Simulation summary

With AM05, we obtain for a La substitutional on Sr (La_{Sr}) in Sr2Au3Al6 (P31m, No. 157) (1 out of 6) (remark: doubtful: it includes the strain energy of another functional's geometry) a substitutional energy of -0.64 eV. Calculations on the Heusler YAu2In(110) surface (4.9 Å thin film) with LDA (remark: doubtful: it includes the strain energy of another functional's geometry) yield a specific surface energy of 1.20 J m-2. With r2SCAN+rVV10, we obtain for neutral antisite Mn on the Co sublattice (Mn_{Co}) (next to 6 Fe and 2 Mn) in MnFe5Co6 (Immm, No. 71) (cell size N_atoms = 24) a near-Fermi-level density of states (DOS, window half-width ≈ 0.4 eV) of 0.340 states/eV per atom, a spin polarisation near the Fermi level of -18.11 %, a net magnetic moment of the simulation cell (spin only) of 58.12 Bohr magnetons and a largest atomic spin magnetic moment of 3.408 Bohr magnetons. With HSE06, we obtain for the CaSb(11-20) surface (R3m, No. 160) (7.2 Å thin film) a calculated minimum direct band gap of 0.392 eV. Calculations on a Se substitutional on Cl (Se_{Cl}) in LiH3N3C3O3Cl (R3m, No. 160) (1 out of 4) with PBEsol yield a net magnetic moment of the simulation cell (spin only) of 1 Bohr magnetons and a largest atomic spin magnetic moment of 0.407 Bohr magnetons. Calculations on Tl substituting for Si in hexagonal WSi2 (P6222) (1 in 18) with MACE-MPA-0 (machine-learned potential) yield a substitutional energy of 4.42 eV. Calculations on the Au5Sn4(001) surface (I4/m, No. 87) (6.1 Å thin film) with HSE06 (remark: doubtful: the k-mesh, or the interpolation on it, may be too coarse) yield a near-Fermi-level density of states (DOS, window half-width ≈ 0.2 eV) of 0.287 states/eV per atom. Calculations on a Hg substitutional on Al (Hg_{Al}) (site 2 of 6) in GaAl6NP6 (Cm, No. 8) (1 out of 18) with TM yield a calculated widest band gap in the vicinity of the Fermi level of 0.740 eV and a calculated HOMO-LUMO gap of 0.000 eV. With PBEsol, we obtain for a neutral V vacancy (site 2 of 2) in V2CrGaO6 (R3) (40-atom cell, from the pure elements) an E_f of 2.53 eV. With HSE06, we obtain for a P substitutional on Se (P_{Se}) (site 3 of 4) in Cd3HgSe4 (Pm, No. 6) (12.5% P substitution) a calculated widest band gap in the vicinity of the Fermi level of 1.046 eV and a calculated HOMO-LUMO gap of 0.000 eV. Calculations on RuCu3Al8 (Pm-3m, No. 221) with r2SCAN yield a near-Fermi-level density of states (DOS, window half-width ≈ 0.4 eV) of 0.367 states/eV per atom. Calculations on neutral antisite Ti on the Zn sublattice (Ti_{Zn}) in zinc hexafluorotitanate (Fm-3m, No. 225) (cell size N_atoms = 32) with vdW-DF-cx yield a net magnetic moment of the simulation cell (spin only) of 2 Bohr magnetons and a largest atomic spin magnetic moment of 0.861 Bohr magnetons.